First-principles data

Compound	Space group	Theory	Result
Na<sub>2</sub>MgNi<sub>3</sub>O<sub>8</sub>	C2/m	r²SCAN+U	relative weight of four-phonon processes in the scattering of heat-conducting phonons at 300 K (r2SCAN+U Boltzmann transport) 14 %; phonon thermal conductivity κ<sub>ph</sub> in the direction where it is highest, from the Boltzmann equation with r2SCAN+U at 300 K 14.61 W/m·K; mean free path at which the normalized cumulative κ<sub>ph</sub> reaches 0.5 at 300 K in r²SCAN+U BTE calculations 21.1 nm; orientation-averaged κ<sub>ph</sub> at 300 K with all elements monoisotopic (Boltzmann transport, r2SCAN with a Hubbard U correction) 10.91 W/m·K
rutile MnF2	P42/mnm	r²SCAN+U	relative weight of four-phonon processes in the scattering of heat-conducting phonons at 300 K (r2SCAN+U Boltzmann transport) 16 %; mean free path at which the normalized cumulative κ<sub>ph</sub> reaches 0.5 at 300 K in r²SCAN+U BTE calculations 12.0 nm